[DFT (PBEsol)] Fe3PdNi2 (C2/m): net moment = 1.6 μB/atom
[GFN1-xTB (tight binding)] trigonal GeSi2 (P-3m1, No. 164), -1% equibiaxial strain in (0001): mean electron mass = 0.33 m_e
[DFT (PBE)] arsenopyrite (iron arsenic sulfide), -3% equibiaxial strain in (100) (remark: doubtful): longest distance from S to its first shell of neighbours = 2.360 Å, strain normal to the (100) plane = 1.066 %
[PET-MAD-S 1.6 (machine-learned potential)] InBP2 (R3m), -2% biaxial strain in the (0001) plane: volume = 18 Å³/atom
[DFT (PBEsol)] vacancy-ordered double perovskite cesium hexachlorostannate, +2% biaxial strain in (001), no Poisson relaxation: lowest optical phonon at the zone centre (negative if imaginary) = 44.04 cm⁻¹
[DFT (r2SCAN)] cubic GaIn2K (F-43m, No. 216): volume = 26 Å³/atom
[PBE+D3(BJ)] YPbPI2 (P-6m2), at 4 GPa (remark: without LO-TO splitting): top optical phonon = 395 cm-1
[PW91] wurtzite GeSi (P6_3mc, No. 186), -1.5% strain applied along the [11-20] axis: volume = 22 Å³/atom
[rSCAN] monoclinic AsGaInSb (Pm, No. 6) (remark: doubtful: it includes the strain energy of another functional's geometry): energy relative to the Pmm2 order = 4.475 meV/atom
[DFT (PBEsol)] tetragonal Ba2CrMnO6 (P4/mmm, No. 123) (remark: not the ground state): density of states within about 0.2 eV of the Fermi level = 0.433 states/eV per atom, spin polarisation near the Fermi level = 94.05 %, largest spin moment on one atom = 2.898 μB
[PET-MAD-S 1.6 (machine-learned potential)] rhombohedral B2CS (R3m, No. 160), +1.2% equibiaxial strain in (11-20): energy relative to the unstrained cell = 3.343 meV/atom, mean in-plane stress, positive in tension = 4.713 GPa
[DFT (r2SCAN)] trigonal Mo7N8W (P3m1, No. 156), +1% biaxial strain in (0001), no Poisson relaxation: mean distance to the nearest neighbour = 2.148 Å, shortest distance from N to its first shell of neighbours = 2.121 Å, longest distance from N to its first shell of neighbours = 2.240 Å